Simulation summary

B2GP-PLYP-D3(BJ)//ωB97X-D3(BJ) predicts that dissociative ionization of gaseous RuH₂Cl₂ into RuHCl₂ + H⁺ + 2 e⁻ by electron impact (remark: not checked against measurements) has a thermochemical threshold energy at 0 K of 16.01 eV.

PBE0-D3(BJ)//ωB97X-D3(BJ) predicts that dissociative electron capture by gaseous MoHF₂ to give MoHF + F⁻ (remark: not checked against measurements) has a thermochemical threshold energy at 0 K of 2.01 eV.